Ta₂W₂Nb [C2/m]
functional: r2SCAN
mean distance from the Nb site to its 8 nearest neighbours: 2.819 Å